Calculated properties

gas-phase reaction GeBr4 + H2O → GeBr3(OH) + HBr / transition-state theory on PBE0-D3(BJ) (remark: not checked against measurements; the barrier from the reactants' complex may be much higher) / log10 of the rate per molecule in s⁻¹ under 100 Pa of the co-reactant (200 °C) -7.2 / log10 of the rate per molecule in s⁻¹ under 100 Pa of the co-reactant (300 °C) -5.4 / log10 of the rate per molecule in s⁻¹ under 100 Pa of the co-reactant (400 °C) -4.2